scalar-relativistic MP2 predicts that a two-atom system of uncharged Cs and Hf in free space (lowest electronic state found, relative to the separated-atom limit) (remark: not checked against measurements; lacks spin-orbit coupling, which matters here; less sure, as one determinant describes the pair poorly) has a V(r = 2.2 Å) of 3.494 eV.